Simulation summary

| Crystal | Space group | Case | Theory | Remark | Result |
|---|---|---|---|---|---|
| AlIn3As2P2 | Cm, monoclinic | 4 + 4 superlattice | DFT-PBEsol | - | hole effective mass (harmonic mean over directions) 0.112 m₀ |
| In2AlGaP2As2 | Pm | 3 + 3 superlattice | DFT-PBE | - | hole effective mass (harmonic mean over directions) 0.095 m₀ |
| B4AsPSb2 | R3m, rhombohedral | 1 + 1 superlattice | DFT-PBEsol | - | hole effective mass (harmonic mean over directions) 0.235 m₀ |
| AlInSb2 | R3m, rhombohedral | - | DFT-PBEsol | - | hole effective mass (harmonic mean over directions) 0.072 m₀ |
| SnHfCl8 | P2, monoclinic | 1 + 1 superlattice | DFT (LDA) | doubtful | hole effective mass (harmonic mean over directions) 2.246 m₀ |
| LiSbSe2 | Pmmn, orthorhombic | - | DFT-r2SCAN | doubtful | hole effective mass (harmonic mean over directions) 0.251 m₀ |
| GaScCu2O4 | P-3m1, trigonal | 1 + 1 superlattice | LAK | doubtful | hole effective mass (harmonic mean over directions) 1.540 m₀ |
| Zn4S3Se | Cm, monoclinic | - | DFT-PBE | - | hole effective mass (harmonic mean over directions) 0.344 m₀ |
| vacancy-ordered double perovskite SnCs2Cl6 | - | - | DFT-PBEsol | doubtful | hole effective mass (harmonic mean over directions) 1.676 m₀ |
| wurtzite AlAs | - | - | GLLB-SC | - | hole effective mass (harmonic mean over directions) 0.319 m₀ |
| K4Cl2IBr | P2/c, monoclinic | 2 + 2 superlattice | DFT-PBE | doubtful | hole effective mass (harmonic mean over directions) 2.288 m₀ |
| Mg2TeSe | P4/nmm, tetragonal | 2 + 2 superlattice | DFT-PBE | - | hole effective mass (harmonic mean over directions) 0.503 m₀; isotropic shear modulus μ (Hill approximation) 33.49 GPa; E_Hill 82.22 GPa; ν_VRH 0.228; polycrystalline longitudinal elastic wave velocity v_l 4.628 km/s; transverse sound velocity v_t of the polycrystalline aggregate 2.748 km/s |